First-principles data

1. amorphous phase of SrTiO3, reaction Ti-O + H2O → Ti-OH + H-O of one molecule with one Ti-O bond, at one 1.83 Å bond picked as typical, with the attacked Ti bonded to 5 O, and the leaving O to 2 Ti and 2 Sr at angles of 90°, 94° and 129° to the bond: r2SCAN on r2SCAN+rVV10 geometries (remark: barely checked against measurements; a learned potential made the glass; other bonds change too; probably about 0.2 eV too low, to judge by coupled cluster on molecules; the search is unsure in glasses with a metal; includes the molecule's move from another atom, where it may react more easily; the attacked bond doesn't fully break) transition-state energy above the molecule's lowest state beside the bond 0.98 eV
2. hydrogen interstitial in the subsurface region of Nb(110), 1.6 H atoms/nm², most stable site up to 2.15 Å deep: rev-vdW-DF2 maximum host-atom displacement 0.13 angstrom, energy cost of distorting the host lattice 0.14 eV
3. amorphous phase of In-Ga-Zn-O with 3:1:1 cation stoichiometry, Zn atom (bonded to 4 O; to 5 O without the defect; 2.66 Å from the defect) at an O vacancy (charge +2; the missing O was bonded to 2 In and 2 Zn; nearest metals Zn at 2.2 Å, Zn at 2.7 Å, In at 2.9 Å, Ga at 3.1 Å and Ga at 3.1 Å): HSE06 on r2SCAN geometries (remark: such values missed their lab check; a learned potential made the glass) ⁶⁷Zn NQCC (C_Q) 11.3 MHz
4. isolated neutral I–Ba diatomic system, lowest electronic state found, head-on collision, by centre-of-mass energy: scalar-relativistic PBE0 (remark: not checked against measurements) internuclear separation at closest approach for E = 1000 eV 0.752 angstrom, internuclear separation at closest approach for E = 3000 eV 0.538 angstrom
5. Al(N(CH3)2)2Cp adsorbed on Al-terminated γ-TiAl(110): optB88-vdW//rev-vdW-DF2 (remark: the same calculation in rev-vdW-DF2 missed its lab check on binding energies) harmonic Gibbs free energy of adsorption at 10 Pa and 200 °C -0.97 eV, harmonic Gibbs free energy of adsorption at 10 Pa and 300 °C -0.63 eV, harmonic Gibbs free energy of adsorption at 10 Pa and 400 °C -0.30 eV
6. Ru/1H-WS2 free-standing monolayer with two adjacent top-face S monovacancies (one Ru atom), at the transition state for passing through: r2SCAN+rVV10 ΔE_def(sheet) 4.91 eV
7. amorphous SiO2 containing one OH for every six silicon atoms (simulated as Si36O75H6), one Xe atom, at one cell's bottleneck, centred 1.1 Å from the nearest atom of the undisturbed glass, closest contact Xe to H 2.69 Å: r2SCAN+rVV10 (remark: the glass is a bond-switching model) site-to-site jump distance across the barrier 5.7 angstrom, net displacement of the most displaced host atom in the barrier-crossing event 1.0 angstrom, single-hop migration barrier from the shallower site (coarser settings) 0.26 eV, activation energy for that single hop out of the deeper well (coarser computational settings) 0.91 eV
8. low-density non-crystalline InGaZnO4 (mass density 5.24 g/cm³), O atom (bonded to 1 In, 1 Ga and 2 Zn; 2.98 Å from the defect) at an O vacancy holding one H (charge +1; as H on metal; the missing O was bonded to 1 In, 1 Ga and 1 Zn; nearest metals Zn at 1.9 Å, In at 2.2 Å, Zn at 2.7 Å, Ga at 2.9 Å and In at 3.2 Å): LAK on r2SCAN geometries (remark: such values missed their lab check; a learned potential made the glass) ¹⁷O quadrupolar coupling constant C_Q -1.52 MHz
9. perovskite-type NdInO3, stress-free, space group Pnma: r2SCAN+rVV10 (remark: not checked against measurements) effective number of nearest neighbors around In 6, maximum In displacement from the ideal position 0.00 angstrom, maximum O displacement from the ideal position 0.75 angstrom
10. bare (110) face of RuAl, N atom (in C2H5N; bonded to 2 C, and to Al and Ru of the surface) of reacted Ta(NMe2)5 (split into C8H24N4Ta (on Al and Ru), C2H5N (on Al and Ru) and H (on Ru)), coverage 1.00 per nm²: r2SCAN on r2SCAN+rVV10 geometries (remark: other products may be lower) ground-state q_Bader(N) -1.38 e, Bader charge on core-ionised N, counting the hole's positive charge -1.28 e, Bader electron gain ΔN of the adsorbate in response to core ionization (overestimates the transferred charge) 0.73
11. zincblende GeSi, C_i: DD-RSH-CAM (remark: a lower state may be missing; this method missed its lab check on levels) ZPL energy for electron capture by the +1 charge state 0.71 eV, d_FC (electron capture, initial charge state +1) 0.15 eV, mean energy of the phonons coupled to electron capture by a center of charge +1 47 meV, Huang–Rhys factor (lower bound) for electron capture in the +1 charge state 3.1, classical electron capture barrier ΔE_b (initial charge +1) 0.54 eV, emission peak energy for radiative electron capture in charge state +1 0.56 eV
12. H loss from adsorbed Mo(NH2)Br2 to give Mo(NH)Br2* and H* on β-Mo2N(001) with Mo/N termination: optB88-vdW//rev-vdW-DF2 (remark: this method puts whole depositions too far uphill) Δ_rE for separately adsorbed species 0.05 eV
13. adatom of S on the Se face of free-standing Janus 2H-MoSSe monolayer: r2SCAN+rVV10 with spin–orbit coupling (remark: such values missed their lab check) trap level E_t − E_v (0/-) 1.97 eV, trap depth E_c − E_t (0/-) -0.37 eV, ε(0/-1) − E_vac -3.85 eV
14. gaseous ZrCl(OH)3, name: chlorotrihydroxozirconium: r2SCAN-D4//ωB97X-D3(BJ) (remark: not checked against measurements; a structure keeps a stray imaginary mode) IP_ad 10.18 eV
15. oxygen-vacancy–nitrogen complex near the interface of an amorphous SiO2 film on amorphous InGaZnO4, 1.2 Å into the amorphous InGaZnO4 from interface 2: r²SCAN (remark: one site in one model; an unsure charge correction; not checked against measurements) E_b(N) at constant q = -1 (vs. free N atom, E_b > 0 means bound) 5.85 eV
16. the gas-phase dissociation SiCl3(OAc) → SiCl2(OAc) + Cl: ωB97M-V//ωB97X-D3(BJ) (remark: not checked against measurements) bond dissociation energy (BDE) at 0 K 4.83 eV